{"compound": "diamond cubic Si", "space_group": "Fd-3m", "system": "interstitial Ga, in the lowest form on its migration path", "method": "PBEsol", "remark": "the same calculation in r2SCAN missed its lab check", "relaxation volume (charge +1, Fermi level at the valence band top) [Å³]": 13.9, "relaxation volume (charge +1, Fermi level at the conduction band bottom) [Å³]": 10.9}
{"compound": "acetic acid adsorbed on bare bixbyite Y2O3(111)", "system": "molecularly adsorbed at 0.52 per nm²", "method": "r2SCAN+rVV10", "remark": "at best metastable, as a reacted form is lower in r2SCAN+rVV10", "adsorption energy (negative if bound) [eV]": -1.61}
{"compound": "rhombohedral Sb2Te3", "space_group": "R-3m", "system": "interstitial C", "method": "DD-RSH-CAM + a hydrogenic model with r2SCAN's band mass", "remark": "an unsure finite-size correction; a lower state may be missing; spin-orbit coupling matters here, and is left out; this method missed its lab check", "transition level above valence band (0/-1) [eV]": 0.00, "transition level below conduction band (0/-1) [eV]": 0.28, "transition level above valence band (-1/-2) [eV]": 0.00, "transition level below conduction band (-1/-2) [eV]": 0.28}
{"compound": "initially unpassivated molybdenum (110) surface with bromine adsorbed to an areal density of 10.7 atoms/nm²", "system": "reaction HBr(g) → Br(surface) + 1/2 H2(g), A = 0.84 nm² per surface cell", "method": "rev-vdW-DF2//r2SCAN+rVV10", "remark": "r2SCAN+rVV10 missed its lab check", "mean reaction energy (from zero up to this coverage) [eV]": -1.57}
{"compound": "In_6 supported on bare W₂N(001) with the tetragonal β-Mo₂N structure", "system": "no reaction with the surface", "method": "r2SCAN+rVV10", "remark": "this method missed its lab check; a larger cell may hold a lower, longer shape; the program warned about an electronic state; the slab's magnetism may be an artefact; the surface is metastable, as it has a lower form", "energy of the heaped or upright form less the flat-lying form [eV]": 0.47}
{"compound": "the gas-phase reaction Pd(C5Me5)2 → Pd(C5Me5) + C5Me5", "method": "PBE0-D3(BJ)", "remark": "not checked against measurements; a ground state's spin is unsure", "bond dissociation enthalpy at 298 K [kJ/mol]": 253.6, "reaction entropy at 298 K and 1 bar [J/(mol K)]": 246}
{"compound": "heavily bismuth-doped germanium (Fd-3m, 3.12% of sites substituted, 1.4×10²¹ cm⁻³)", "system": "periodic dopants in charge state q = 0, undoped lattice parameters from r2SCAN, w/o SOC, CB edge taken as E_c(L)", "method": "LAK on r2SCAN geometries", "remark": "not checked against measurements", "number of free electrons per dopant": 1}
{"compound": "Ir", "space_group": "Fm-3m", "system": "free-standing 1.16 nm thick (100) film, 6 atomic layers, with 6.7 F atoms/nm² adsorbed in an ordered layer on the top face", "method": "r2SCAN", "density of states at the Fermi level (per atom of the conductor) [states/(eV atom)]": 0.893}
{"compound": "gas-phase reaction CH2F2 → CH2F + F", "method": "r2SCAN-D4//PBE0-D3(BJ)", "remark": "not checked against measurements", "reaction enthalpy at 298 K [kJ/mol]": 481.0}
{"compound": "clean Cu(111)", "system": "reaction [C2H5S]* + Hf(NMe2)4 → NMe2* + [C2H5S]Hf(NMe2)3 (Hf(NMe2)4 = tetrakis(dimethylamido)hafnium) at a full inhibitor layer of ethanethiol (bound by EtSH → C2H5S* + ½ H2; 6.1 per nm²), slab cell with a surface area of 1.48 nm²", "method": "rev-vdW-DF2//r2SCAN+rVV10", "remark": "not checked against measurements; a higher saddle may lie on the way; a surface atom is drawn up, over an unknown barrier; an inhibitor lifts off the surface, over an unknown barrier; from a constrained structure, not a true saddle; includes a rearrangement of the surface; the top may be a constrained point on the way into the layer", "transition-state energy (relative to the separated reactants) [eV]": 2.23}
{"compound": "antipolar orthorhombic Hf₀.₅Zr₀.₅O₂ (Pbca) with 3.12% of the cations replaced by Al and 1.56% of the anions by F", "system": "no applied stress, one SQS realization with cell contents Zr₁₆Hf₁₅AlO₆₃F", "method": "HSE06 on r2SCAN+rVV10 geometries", "remark": "not checked against measurements", "energy relative to the polar Pca21 phase [meV per formula unit]": 1.9}
{"compound": "gas-phase reaction MoOF4 + Si(NH2)(OSiH3)3 → MoO(NHSi(OSiH3)3)F3 + HF", "system": "second reactant: a molecular model of an amino group on oxide; surface modeled: silicon oxynitride", "method": "r2SCAN-D4//ωB97X-D3(BJ)", "remark": "not checked against measurements; the saddle lies below the separated products", "activation enthalpy at 298 K (from separated reactants, singlet path) [kJ/mol]": 18.2}
{"compound": "dissociation of adsorbed CHCHC into adsorbed CCHC and H on CH₃C-precovered Rh(111) (4.0 CH₃C per nm²)", "system": "lateral cell area: 1.01 nm²", "method": "harmonic transition-state theory on rev-vdW-DF2", "remark": "this method missed its lab check on clean surfaces' barriers", "log10 of the forward rate constant in s⁻¹ (200 °C)": 7.1, "log10 of the forward rate constant in s⁻¹ (300 °C)": 8.2, "log10 of the forward rate constant in s⁻¹ (400 °C)": 8.9, "log10 of the backward rate constant in s⁻¹ (300 °C, per site at unit coverages)": 7.8}
{"compound": "wurtzite-type ZnO with lithium substituted on 16.7% and aluminum on 16.7% of the cation sites", "system": "σ = 0, monodomain, single SQS configuration, Zn₃₂Li₈Al₈O₄₈", "method": "r2SCAN+rVV10", "clamped-ion piezoelectric constant e33 [C/m²]": -0.49, "internal-strain part of the piezoelectric constant e33 [C/m²]": 1.81, "clamped-ion elastic constant C33 [GPa]": 319}
{"compound": "gaseous N,N'-diisopropylacetamidine (HiPr-amd)", "system": "C atom (bonded to 3 H and C; C-C 1.52 Å; one of 2 alike), single molecule in vacuum", "method": "PBEsol ΔSCF on r2SCAN+rVV10 geometries", "core-level C 1s binding energy (from the vacuum level, calibrated to one measured line) [eV]": 289.91, "core-level C 1s binding-energy shift (relative to C bonded to 4 H in gaseous CH4) [eV]": -0.93}
{"compound": "amorphous form of Ga₂O₃", "system": "O atom (bonded to 4 Ga; to 3 Ga without the defect; 2.65 Å from the defect) at interstitial H (charge -1; as a hydroxyl; nearest metals Ga at 2.4 Å, Ga at 2.4 Å, Ga at 2.8 Å, Ga at 3.2 Å and Ga at 3.4 Å)", "method": "r2SCAN", "remark": "such values missed their lab check; a learned potential made the glass; metals trap two of the electrons, and in HSE06 such forms are almost never as stable as charge +1; includes a lasting rearrangement of the glass", "quadrupole coupling C_Q of ¹⁷O [MHz]": 3.79, "field-gradient asymmetry η": 0.44}